Calculated properties

Formula & Symmetry & System & Method & Remark & Result \\
\hline
1T-hafnium ditelluride & - & dilute-limit Al incorporation & r²SCAN+rVV10 & it replaces Hf; with a chemical potential of -2.89 eV for the replaced atom & E_sol relative to the pure solute element -0.75 eV \\
Be1 S4 Zn3 & I-42m, tetragonal & point defect Ni_Zn, site 2a at 0 0 0 & r²SCAN with HSE06 band edges & - & photoluminescence linewidth at 300 K for recombination of a valence-band hole with the defect in charge state -1 0.32 eV \\
titanium pyroarsenate (TiAs2O7) & C2/c, monoclinic & point defect Ho_Ti & r²SCAN with HSE06 band edges & further charges may be stable & zero-phonon transition energy for electron capture by the q = 0 defect 3.42 eV; E_rel (e⁻ capture at q = 0) 1.51 eV; average phonon energy for electron capture in charge state 0 52 meV; HR factor S, lower limit (e⁻ capture, charge state 0) 28.9; classical barrier for electron capture by multiphonon emission at a center of charge 0 0.61 eV; luminescence peak if a centre of charge 0 captures an electron radiatively 1.91 eV \\
O9 Se2 V2 & P21/c, monoclinic & point defect Ti_V, site 4e at 0.39 0.13 0.63, in the growth that favours it most & r²SCAN+rVV10 with HSE06 band edges & - & formation energy for EF in the middle of the band gap 1.66 eV \\